Calculated properties

We ran r2SCAN on Y in dilute solid solution in hexagonal B2Mg and found that its solution energy of Y on the Mg site is -1.21 eV, its heat of solution of yttrium on the magnesium sublattice at the solubility limit is 1.22 eV, its ΔV per Y-for-Mg substitution is 8.8 Å3 and its binding energy between a vacancy and substitutional yttrium on the magnesium site is 0.11 eV.